| compound | symmetry | system | functional | result |
|---|---|---|---|---|
| PdPt2S6 | P-3m1 | temperature: 300 | r2SCAN+rVV10 | lattice thermal conductivity in r2SCAN with dispersion forces at 300 K in the best direction 129.6 W/(m K); lattice thermal conductivity in its worst direction at 300 K by the Boltzmann equation in r2SCAN 1.25 W/(m K); ratio of the lattice thermal conductivity in r2SCAN with dispersion forces at 300 K in the best direction to that in the worst 103.6; mean lattice thermal conductivity with one isotope of each element at 300 K by the Boltzmann equation in r2SCAN 93.53 W/(m K); mean width of the phonons, as a share of their frequency, in r2SCAN with dispersion forces at 300 K 0.2 %; share of the lattice thermal conductivity that is tunnelling between modes at 300 K by the Boltzmann equation in r2SCAN 0.0 % |
| NbS2F2 | P-1 | temperature: 300 | r2SCAN+rVV10 | lattice thermal conductivity in r2SCAN with dispersion forces at 300 K in the best direction 23.6 W/(m K); mean lattice thermal conductivity with one isotope of each element at 300 K by the Boltzmann equation in r2SCAN 13.66 W/(m K); share of the heat-carrying phonons' scattering that is by four-phonon collisions at 300 K by the Boltzmann equation in r2SCAN 6 %; free path beyond which half of the heat is carried at 300 K by the Boltzmann equation in r2SCAN 78.6 nm |
| DyOCl | P4/nmm | temperature: 300 | r2SCAN+rVV10 | lattice thermal conductivity in r2SCAN with dispersion forces at 300 K in the best direction 8.7 W/(m K); mean lattice thermal conductivity with one isotope of each element at 300 K by the Boltzmann equation in r2SCAN 6.45 W/(m K); share of the heat-carrying phonons' scattering that is by four-phonon collisions at 300 K by the Boltzmann equation in r2SCAN 9 %; free path beyond which half of the heat is carried at 300 K by the Boltzmann equation in r2SCAN 12.0 nm |
| TiWS5 | Pmn21 | temperature: 300 | r2SCAN+rVV10 | lattice thermal conductivity in r2SCAN with dispersion forces at 300 K in the best direction 15.7 W/(m K); mean lattice thermal conductivity with one isotope of each element at 300 K by the Boltzmann equation in r2SCAN 10.78 W/(m K); share of the heat-carrying phonons' scattering that is by four-phonon collisions at 300 K by the Boltzmann equation in r2SCAN 18 %; free path beyond which half of the heat is carried at 300 K by the Boltzmann equation in r2SCAN 69.1 nm |